DFT (r2SCAN) run on BaSr2CaZn4 (Pmmn) finished: enthalpy of formation = -0.19 eV per atom
r2SCAN+U fit to orders run on Ra2CoF6 (I4/mmm) finished: magnon bandwidth from energy mapping = 21 meV, Curie-Weiss temperature from energy mapping = -126 K, magnon speed from a fit to the energies of magnetic configurations = 9.5 km s⁻¹, Néel temperature in the mean-field approximation from a fit to the energies of magnetic configurations = 123 K
DFT (r2SCAN) run on NaPdF4 (P21/c) finished: calculated bandgap energy = 0.94 eV
DFT (r2SCAN) run on YbCuBi (P63mc) finished: magnetic moment per atom = 0.00 Bohr magnetons per atom
DFT (r2SCAN) run on CuTaS2 (Pnma) finished: magnetic moment per atom = 0.00 Bohr magnetons per atom
DFT (r2SCAN) run on ZrCr4P2 (P42/mnm) finished: magnetic moment per atom = 0.00 Bohr magnetons per atom
r2SCAN+rVV10 run on Cs4Si5P4S6 (I-4) finished: calculated bandgap energy = 1.93 eV
r2SCAN+U fit to orders, mean field run on MnGa4O8 (C2/m) finished: TC^MFA (total-energy mapping) = 94 K
DFT (r2SCAN) run on Li4NiCuN2 (P6/mmm) (remark: the magnetic order is undecided) finished: maximum atomic magnetic moment μ_max = 0.69 μ_B, μ_0M_s = 0.14 T, Fermi-level spin polarization magnitude = 92 %, energy of the lowest non-ferromagnetic order relative to the ferromagnetic state = 3 meV per magnetic atom
DFT (r2SCAN) run on LiMg2Ga (Fm-3m) finished: enthalpy of formation = -0.20 eV per atom
DFT (r2SCAN) run on MgRuSi (P4/nmm) finished: bulk modulus = 112 GPa
DFT (r2SCAN) run on K3SbS4 (Cmc21) finished: D_calc = 2.59 g cm⁻³, ΔE vs. competing phases = -42 meV/atom, E_coh per atom = 3.19 eV per atom
DFT (PBEsol) run on CeNi5As3 (Cmcm) finished: energy to promote an f electron to empty band states (Hubbard-I limit) = 2.0 eV
DFT (r2SCAN) run on O3-type NaCrS2 (R-3m) finished: D_calc = 3.23 g cm⁻³, ΔE vs. competing phases = -106 meV/atom, E_coh per atom = 3.89 eV per atom; vs experiment: density 3.3 g/cm³ (caswellsilverite, calculated from cell, X-ray)
DFT (r2SCAN) run on TlSbF6 (R-3m) finished: enthalpy of formation = -2.47 eV per atom
hybrid DFT (HSE06) run on Y2Mg7S10 (P-1) finished: calculated direct band gap = 3.86 eV, D_calc = 2.98 g cm⁻³, ΔE vs. competing phases = 27 meV/atom
DFT (PBE) run on Mn3Si (P63/mmc) finished: bulk modulus = 192 GPa
DFT (r2SCAN) run on NiRh2S4 (Fd-3m) finished: D_calc = 5.78 g cm⁻³, ΔE vs. competing phases = -4 meV/atom, E_coh per atom = 4.50 eV per atom, D(EF) = 0.55 per eV per atom
r2SCAN+rVV10 run on MoTcCl7 (C2/m) finished: maximum atomic magnetic moment μ_max = 1.87 μ_B, μ_0M_s = 0.00 T
r2SCAN with spin-orbit coupling in second variation run on RbVCl3 (P63/mmc) finished: r2SCAN m_orb at the site with the largest local moment = -0.021 μ_B
DFT (r2SCAN) run on FeBe5 (F-43m) finished: maximum atomic magnetic moment μ_max = 2.30 μ_B, μ_0M_s = 0.00 T, Fermi-level spin polarization magnitude = 0.0 %, energy of the lowest non-ferromagnetic order relative to the ferromagnetic state = -63 meV per magnetic atom
DFT (r2SCAN) run on La3Ce4Th4 (I4/mmm) finished: mean atomic volume = 31.7 Å³/atom
hybrid DFT (HSE06) run on RbAgHgTe2 (I-4m2) finished: calculated bandgap energy = 0.95 eV
DFT (r2SCAN) run on ZrFe2Co3 (P6/mmm) finished: magnetic moment per atom = 1.55 Bohr magnetons per atom
DFT (PBEsol) run on Sr2EuSbO6 (Fm-3m) finished: energy to promote an f electron to empty band states (Hubbard-I limit) = 8.1 eV
DFT (r2SCAN) run on Ca4GdO(BO3)3 (Cm) finished: magnetic moment per atom = 0.00 Bohr magnetons per atom
r2SCAN+U run on SrMn(PO4)2 (C2/m) finished: D_calc = 3.76 g cm⁻³, ΔE vs. competing phases = -14 meV/atom
DFT (r2SCAN) run on HfRhP (Pnma) finished: mean atomic volume = 14.9 Å³/atom
DFT (r2SCAN) run on CsRbK4O3 (I4mm) finished: D_calc = 3.45 g cm⁻³, E_coh per atom = 2.60 eV per atom
HSEsol run on LiCuO2 (P21/c) finished: calculated bandgap energy = 2.75 eV
r2SCAN+rVV10 run on NbBS (R3m) finished: magnetic moment per atom = 0.00 Bohr magnetons per atom
r2SCAN+D4 run on TiSb2O6 (P3) finished: enthalpy of formation = -2.07 eV per atom